r²SCAN with a full core hole run on non-crystalline In-Ga oxide of metal composition In:Ga = 1:5, O atom (neighbours Ga at 1.88 Å (which has 4 O), Ga at 1.89 Å (4 O), Ga at 1.98 Å (4 O); 2.21 Å from the defect) at an O vacancy (charge +2; the missing O was bonded to 1 In and 2 Ga; nearest metals Ga at 2.1 Å, Ga at 2.4 Å, In at 2.5 Å, Ga at 3.6 Å and Ga at 3.6 Å), broadened by 1 eV, energy scale aligned to the experimental peak of ZnO (remark: not checked against measurements; a learned potential made the glass; includes a lasting rearrangement of the glass) finished: maximum cross-section σ_max of the 1st of 2 O K-edge absorption peaks = 1.26 Mb, cross section at the 2nd of 2 maxima in the O K-edge NEXAFS = 0.86 Mb
LAK with a full core hole on r²SCAN geometries run on non-crystalline In–Ga–Zn oxide with [In]:[Ga]:[Zn] = 2:1:1, mean spectrum of 8 random O atoms, undefected host, quenched structure no. 6, broadening width 1 eV, energies corrected to reproduce the experimental peak in ZnO (remark: not checked against measurements; a learned potential made the glass) finished: maximum cross-section σ_max of the 1st of 2 O K-edge absorption peaks = 0.98 Mb, cross section at the 2nd of 2 maxima in the O K-edge NEXAFS = 0.72 Mb
r²SCAN with half a core hole run on non-crystalline Ga-Zn oxide of metal composition Ga:Zn = 1:5, O atom (neighbours Zn at 1.98 Å (which has 4 O), Zn at 2.00 Å (4 O), Zn at 2.03 Å (4 O), Zn at 2.04 Å (4 O)), undefected host, quenched structure no. 4, broadening width 1 eV, energies corrected to reproduce the experimental peak in ZnO (remark: not checked against measurements; a learned potential made the glass) finished: maximum cross-section σ_max of the 1st of 3 O K-edge absorption peaks = 1.44 Mb, cross section at the 2nd of 3 maxima in the O K-edge NEXAFS = 1.27 Mb, O K-edge absorption cross section at the 3rd of 3 peaks = 0.50 Mb
r²SCAN with half a core hole run on melt-quenched amorphous InGaZnO4 (quench rate 3 K/ps), O atom (of a hydroxyl; neighbours Ga at 1.94 Å (which has 5 O), In at 2.29 Å (6 O), In at 2.62 Å (6 O); H at 0.972 Å; 0.97 Å from the defect) at interstitial H (charge +1; as a hydroxyl; nearest metals Ga at 2.5 Å, In at 2.7 Å, Ga at 2.9 Å, In at 3.1 Å and Zn at 3.1 Å), broadened by 1 eV, energy scale aligned to the experimental peak of ZnO (remark: not checked against measurements; a learned potential made the glass) finished: maximum cross-section σ_max of the 1st of 2 O K-edge absorption peaks = 0.97 Mb, cross section at the 2nd of 2 maxima in the O K-edge NEXAFS = 1.42 Mb
r²SCAN with a full core hole run on amorphous In-Zn oxide (In:Zn = 2:1), O atom (of a hydroxyl; neighbours Zn at 2.14 Å (which has 5 O), In at 2.17 Å (6 O), In at 2.22 Å (6 O); H at 0.980 Å; 0.98 Å from the defect) at interstitial H (charge +1; as a hydroxyl; nearest metals In at 2.6 Å, In at 2.6 Å, Zn at 2.7 Å, Zn at 2.8 Å and Zn at 3.0 Å), 1 eV broadening, energy scale calibrated to ZnO's measured peak (remark: not checked against measurements; a learned potential made the glass; includes a lasting rearrangement of the glass) finished: maximum cross-section σ_max of the 1st of 2 O K-edge absorption peaks = 1.43 Mb, cross section at the 2nd of 2 maxima in the O K-edge NEXAFS = 0.82 Mb
LAK with a full core hole on r²SCAN geometries run on non-crystalline Ga-Zn oxide of metal composition Ga:Zn = 5:1, O atom (neighbours Ga at 1.82 Å (which has 4 O), Ga at 1.88 Å (4 O), Zn at 1.99 Å (4 O)), undefected host, quenched structure no. 3, broadening width 1 eV, energies corrected to reproduce the experimental peak in ZnO (remark: not checked against measurements; a learned potential made the glass) finished: maximum cross-section σ_max of the 1st of 4 O K-edge absorption peaks = 1.24 Mb, cross section at the 2nd of 4 maxima in the O K-edge NEXAFS = 0.88 Mb, O K-edge absorption cross section at the 3rd of 4 peaks = 0.49 Mb, photoabsorption cross-section σ at O K-edge peak 4 of 4 = 0.40 Mb
LAK with a full core hole on r²SCAN geometries run on non-crystalline In–Ga–Zn oxide with [In]:[Ga]:[Zn] = 1:3:6, O atom (neighbours Ga at 1.82 Å (which has 4 O), Zn at 1.91 Å (4 O), Zn at 1.97 Å (4 O)), undefected host, quenched structure no. 6, broadening width 1 eV, energies corrected to reproduce the experimental peak in ZnO (remark: not checked against measurements; a learned potential made the glass) finished: maximum cross-section σ_max of the 1st of 2 O K-edge absorption peaks = 1.04 Mb, cross section at the 2nd of 2 maxima in the O K-edge NEXAFS = 0.40 Mb
r²SCAN with a full core hole run on non-crystalline In–Ga–Zn oxide with [In]:[Ga]:[Zn] = 10:1:1, O atom (neighbours Ga at 1.87 Å (which has 4 O), Zn at 2.07 Å (5 O), In at 2.18 Å (5 O), In at 2.18 Å (6 O)), undefected host, quenched structure no. 5, broadening width 1 eV, energies corrected to reproduce the experimental peak in ZnO (remark: not checked against measurements; a learned potential made the glass) finished: maximum cross-section σ_max of the 1st of 3 O K-edge absorption peaks = 1.16 Mb, cross section at the 2nd of 3 maxima in the O K-edge NEXAFS = 0.39 Mb, O K-edge absorption cross section at the 3rd of 3 peaks = 0.41 Mb